First-principles data

the gas-phase protolysis SnClI3 + HI → SnI4 + HCl / ωB97X-D3(BJ) / Sn–Cl interatomic distance for the bond that reacts in the first reactant 2.30 Å / Mayer bond order of the first reactant's reacting tin–chlorine bond 1.02 / Sn partial charge in the first reactant (Hirshfeld scheme) 0.35 e / internuclear distance of the reacting H–I bond in the second reactant 1.61 Å / H-I Mayer BO (reacting bond, reactant 2) 0.99
the reactant complex of the gas-phase insertion SnCl2 + SiHCl → Sn(SiHCl2)Cl, singlet / ωB97X-D3(BJ) / Sn–Cl distance (bond broken in the reaction) 2.57 Å / MBO of the Sn–Cl bond that breaks in the reaction 0.51 / Sn–Si separation for the bond created by the reaction 3.10 Å / Mayer bond order (MBO) of the Sn–Si bond created during the reaction 0.26 / Si–Cl separation for the bond created by the reaction 2.29 Å / Mayer bond order (MBO) of the Si–Cl bond created during the reaction 0.72
gas-phase reaction Sn(NH2)3Cl + NH3 → Sn(NH2)4 + HCl / ωB97X-D3(BJ) / Sn–Cl interatomic distance for the bond that reacts in the first reactant 2.34 Å / Mayer bond order of the first reactant's reacting tin–chlorine bond 0.93 / Sn partial charge in the first reactant (Hirshfeld scheme) 0.67 e / internuclear distance of the reacting H–N bond in the second reactant 1.01 Å / H-N Mayer BO (reacting bond, reactant 2) 1.00